DFT results

Crystal; Functional; Remark; Energy barrier for the surface reaction from the adsorbed initial state [eV]
SiHN(CH3)2(a) → N(CH3)2(a) + SiH(a) at the Si-terminated WSi2(112) surface, tetragonal polymorph; optB88-vdW//rev-vdW-DF2; "the same calculation in rev-vdW-DF2 missed its lab check; the surface itself rearranges"; 0.06